Calculated properties

With DFT-HSE06, we obtain for BaLiF<sub>4</sub> (P-1, #2) a largest magnitude of the magnetisation integrated over one F-centred atomic sphere of 0.47 Bohr magnetons.
With DFT-HSE06, we obtain for BiSnSr<sub>4</sub>O (Cmcm, #63) a largest magnitude of the magnetisation integrated over one Sn-centred atomic sphere of 0.27 Bohr magnetons.